Simulation summary

Ti5Al4 (P63/mcm) by DFT (PBEsol) → density of states within about 0.4 eV of the Fermi level 0.886 states/eV per atom
SnGe4Se5 (C2/m), +1% uniaxial strain along [100] by HSE06 hybrid DFT → theoretical band gap 0.00 eV
Au2Ga (Fm-3m) by PET-OMat-S (machine-learned potential) → longitudinal speed of sound in a polycrystal 2.787 km/s, transverse speed of sound in a polycrystal 0.758 km/s, elastic Debye temperature 95.77 K
WTiPt2 (Cmmm) by r2SCAN meta-GGA → density of states within about 0.2 eV of the Fermi level 0.562 states/eV per atom, mean Fermi velocity 4.762 10⁵ m/s, shear modulus (Hill average) 137.6 GPa, Young's modulus (Hill average) 352.9 GPa, Poisson's ratio (Hill average) 0.282, longitudinal speed of sound in a polycrystal 5.170 km/s